Computed values

An O atom (bonded to 1 Ga and 2 Zn; 3.63 Å from the defect) at an O vacancy holding one H (charge +1; as H on metal; the missing O was bonded to 2 Ga and 2 Zn; nearest metals Ga at 1.7 Å, Ga at 2.2 Å, Zn at 2.5 Å, Zn at 2.5 Å and Zn at 2.9 Å) in amorphous ternary oxide containing gallium and zinc in a mole ratio of 2 to 1 was studied in HSE06 on r2SCAN geometries (remark: such values missed their lab check; a learned potential made the glass), where its C_Q(¹⁷O) equals 5.46 MHz.
Within LAK on r2SCAN geometries, an O atom (bonded to 4 Zn; 2.84 Å from the defect) at an O vacancy holding one H (charge -1; as H on metal; the missing O was bonded to 2 In and 2 Zn; nearest metals Zn at 1.9 Å, In at 1.9 Å, Zn at 2.1 Å, In at 2.4 Å and Zn at 2.7 Å) in amorphous In-Zn oxide (In:Zn = 1:3) (remark: such values missed their lab check; a learned potential made the glass; it may ionize in a larger cell; metals trap two of the electrons, and in HSE06 such forms are almost never as stable as charge +1) is found to have a C_Q(¹⁷O) of 3.90 MHz.
An O atom (bonded to 2 Ga and 1 Zn; 3.16 Å from the defect) at interstitial H (charge -1; as H on metal; nearest metals Zn at 1.6 Å, Ga at 1.8 Å, Zn at 2.4 Å, Ga at 3.0 Å and Zn at 3.1 Å) in amorphous ternary oxide containing gallium and zinc in a mole ratio of 1 to 1 was studied in HSE06 on r2SCAN geometries (remark: such values missed their lab check; a learned potential made the glass; usually not the lowest form at this charge), where its C_Q(¹⁷O) equals 5.15 MHz.
Within r²SCAN, an O atom (bonded to 1 In and 3 Zn; 2.89 Å from the defect) at an O vacancy holding one H (charge +1; as H on metal; the missing O was bonded to 4 Zn; nearest metals Zn at 1.8 Å, Zn at 2.1 Å, Zn at 2.7 Å, Zn at 2.8 Å and Ga at 3.5 Å) in amorphous phase of In-Ga-Zn-O with 1:3:6 cation stoichiometry (remark: such values missed their lab check; a learned potential made the glass) is found to have a C_Q(¹⁷O) of -1.32 MHz and an EFG asymmetry parameter η of 0.86.
Within HSE06 on r2SCAN geometries, an O atom (bonded to 1 In, 1 Ga and 1 Zn; 2.80 Å from the defect) at an O vacancy holding one H (charge -1; as H on metal; the missing O was bonded to 1 In, 1 Ga and 1 Zn; nearest metals Ga at 1.5 Å, Zn at 1.7 Å, In at 2.3 Å, Zn at 3.0 Å and Zn at 3.3 Å) in amorphous InGaZnO₄ with a low mass density of 5.24 g cm⁻³ (remark: such values missed their lab check; a learned potential made the glass; it may ionize in a larger cell; metals trap two of the electrons, and in HSE06 such forms are almost never as stable as charge +1) is found to have a C_Q(¹⁷O) of -2.91 MHz.
Within r²SCAN, an O atom (bonded to 1 Ga and 2 Zn; to 2 Ga and 2 Zn without the defect; 3.95 Å from the defect) at interstitial H (charge +1; as a hydroxyl; nearest metals Zn at 2.4 Å, Zn at 2.5 Å, Zn at 2.6 Å, Zn at 3.2 Å and Zn at 3.2 Å) in amorphous Ga-Zn oxide (Ga:Zn = 1:2) (remark: such values missed their lab check; a learned potential made the glass) is found to have a C_Q(¹⁷O) of -2.90 MHz and an EFG asymmetry parameter η of 0.46.
An O atom (bonded to 1 In, 2 Ga and 1 Zn; to 1 In and 2 Ga without the defect; 3.41 Å from the defect) at an O vacancy (charge 0; the missing O was bonded to 1 Ga and 2 Zn; nearest metals Zn at 1.5 Å, Ga at 1.7 Å, Zn at 1.9 Å, Ga at 3.2 Å and In at 3.6 Å) in amorphous phase of In-Ga-Zn-O with 1:4:1 cation stoichiometry was studied in r²SCAN (remark: such values missed their lab check; a learned potential made the glass; includes a lasting rearrangement of the glass), where its C_Q(¹⁷O) equals 4.00 MHz and its EFG asymmetry parameter η equals 0.23.
Within HSE06 on r2SCAN geometries, an O atom (bonded to 3 Zn; 3.49 Å from the defect) at interstitial H (charge -1; as a hydroxyl; nearest metals Zn at 2.3 Å, Zn at 2.5 Å, Zn at 2.5 Å, Zn at 2.6 Å and Ga at 2.9 Å) in amorphous phase of In-Ga-Zn-O with 1:1:4 cation stoichiometry (remark: such values missed their lab check; a learned potential made the glass; it may ionize in a larger cell; metals trap two of the electrons, and in HSE06 such forms are almost never as stable as charge +1; includes a lasting rearrangement of the glass) is found to have a C_Q(¹⁷O) of 5.24 MHz.